Simulation summary

DFT-PBEsol run on SrCa5Pt3Li3 (Cm, monoclinic), under 1 GPa pressure finished: volume = 26.4 Å³/atom
DFT (LDA) run on Sr2ZnO3 (P-3m1, trigonal) (remark: doubtful: the cell is unstable against strain in DFT) finished: elastic constant C11 = 156.5 GPa, elastic constant C12 = 133.9 GPa, elastic constant C13 = 84.53 GPa, elastic constant C33 = 210.4 GPa, elastic constant C44 = 59.95 GPa
DFT-HSE06 run on CuGeF4 (C2/c, monoclinic), under 9 GPa pressure finished: largest spin moment on one atom = 0.823 μB
PBEsol+DMFT run on TiVB6 (Cm, monoclinic) finished: largest lasting moment of a d shell in the paramagnet = 0.081 μB, largest instantaneous moment of a d shell = 1.748 μB, mass enhancement of the quasiparticles = 1.104
MACE-MPA-0 (machine-learned potential) run on Co2AlGa2 (P-3m1, trigonal) finished: shear modulus (Hill average) = 61.70 GPa, Young's modulus (Hill average) = 158.4 GPa, elastic constant C11 = 194.0 GPa, elastic constant C12 = 75.19 GPa, elastic constant C13 = 73.37 GPa, elastic constant C33 = 278.9 GPa
RPA@r2SCAN run on Ta2SiGe3 (C2, monoclinic) finished: energy of formation = -0.24 eV/atom
DFT-r2SCAN run on AgCuGa2Te3Se (P1), P1 order with 50% unlike pairs finished: energy relative to the P1 order with 67% unlike pairs = 43.42 meV/atom
HSE12s run on TiV5 (Cmmm, orthorhombic) (remark: doubtful: it relaxed to a cell whose proportions differ from the given one's by over 8%) finished: calculated band gap = 0.00 eV
r2SCAN+D3(BJ) run on TaB2F8 (C2/m, monoclinic) (remark: doubtful: the cells may be in different spin or electronic states, so their differences needn't come from the stated change) finished: calculated band gap = 0.00 eV
DFT-PBEsol run on bcc tungsten, -2.25% [111] uniaxial strain, lateral dimensions fixed (remark: doubtful) finished: energy relative to the unstrained cell = 15.95 meV/atom
DFT-PBEsol run on MgLi8 (I4/mmm) finished: density of states within about 0.2 eV of the Fermi level = 0.463 states/eV per atom
DFT-PBEsol run on Mg2HgSSe2 (Cmc21), on the lattice of Cd2HgSSe2 finished: hole mass (harmonic mean over directions) = 0.402 m_e
B1WC run on In2GaAlSe4 (I-4, tetragonal) finished: calculated band gap = 2.07 eV
DFT-PBEsol run on GaAsO4 (C2221) finished: shear modulus (Hill average) = 19.01 GPa, Young's modulus (Hill average) = 41.05 GPa, Poisson's ratio (Hill average) = 0.080, longitudinal speed of sound in a polycrystal = 3.292 km/s, transverse speed of sound in a polycrystal = 2.225 km/s
GW (G0W0 from r2SCAN) run on perovskite yttrium scandate, -1% uniaxial strain parallel to [001] finished: calculated band gap = 6.84 eV; vs observed: YScO3 (amorphous): band gap 6.0 eV (film)
DFT-PBEsol run on CrCu3 (Pmmn, orthorhombic), -1% biaxial strain parallel to (001) finished: lattice constant a = 4.148 Å, lattice constant b = 5.183 Å, lattice constant c = 4.462 Å, density = 8.400 g/cm³, mean distance to the nearest neighbour = 2.530 Å, shortest distance from Cu to its first shell of neighbours = 2.525 Å
DFT-HSE06 run on Ga5Al3P6As2 (Cm, monoclinic) finished: calculated band gap = 2.20 eV
DFT-HSE06 run on PbSnMgSe3 (Imm2) (remark: doubtful: it includes the strain energy of another functional's geometry) finished: energy of formation = -0.76 eV/atom
DFT-PBEsol run on La4PSbAs2 (Cmmm) finished: density of states within about 0.2 eV of the Fermi level = 0.130 states/eV per atom
DFT-r2SCAN run on YGe2 (Cmcm, orthorhombic), using the YSi2 cell parameters finished: mean distance to the nearest neighbour = 2.669 Å, mean distance from the Ge site to its first shell of neighbours = 2.780 Å
r2SCAN+rVV10+SOC run on IrPdNi4Ge4Si2 (I4mm, tetragonal), +2.4% (100) biaxial strain, out-of-plane dimension fixed finished: calculated band gap = 0.00 eV
AM05 run on W2Mo3Ni (Cm) finished: density of states within about 0.2 eV of the Fermi level = 0.839 states/eV per atom
PET-OMat-S (machine-learned potential) run on MnFe2CoNi (Fmm2, orthorhombic) finished: volume = 11.2 Å³/atom
DFT (LDA) run on Ca3Hg2AsP3 (Cm, monoclinic) finished: density of states within about 0.2 eV of the Fermi level = 0.101 states/eV per atom